Calculated properties

Task: estimate the TASK result for an O vacancy near the interface of monoclinic ZrO2(001) on amorphous SiO2 (1.5 Å into the monoclinic ZrO2 from interface 1, at a site bonded to 3 Zr) (remark: one site in one model; one charge is only metastable; the same calculation in HSE06 missed its lab check).
Answer: trap level E_t(-1/-2) above E_V of monoclinic ZrO2 5.23 eV